DFT results

optB88-vdW//rev-vdW-DF2 gives the reaction CH3C(C)C(C)CH3* + O* → CH3C(C)C(C)CH2* + OH* on Ru(0001) (remark: the same calculation in rev-vdW-DF2 missed its lab check) an activation barrier from the separately adsorbed reactants of 1.52 eV.
RPBE//rev-vdW-DF2 predicts that the reaction Mo(Cp)* + O* → Mo(cyclo[CCHCHCHCH])* + OH* on Mo(321) has an activation barrier from the separately adsorbed reactants of 1.26 eV.
rev-vdW-DF2 predicts that the reaction Rh(EtCp)* + H* → Rh* + EtCpH* on Rh(211) (EtCpH: 1-ethylcyclopentadiene) (remark: this method missed its lab check; the saddle is only one stage's, and another may be higher; DFT didn't follow the whole path; the saddle is mainly another motion than the bond's breaking) has an activation barrier from the separately adsorbed reactants of 1.11 eV.
optB88-vdW//rev-vdW-DF2 predicts that the ligand-elimination step Ir(CH2CHCH2)* + H* → Ir* + CH3CHCH2* on Ir(111) (remark: the same calculation in rev-vdW-DF2 missed its lab check; the saddle is only one stage's, and another may be higher; DFT didn't follow the whole path) has an activation barrier from the separately adsorbed reactants of 1.55 eV.